Simulation summary

LiCoF4 in No. 14 / r2SCAN+U / hole mass (along c) 16 m_e / hole mass (along b) 32 m_e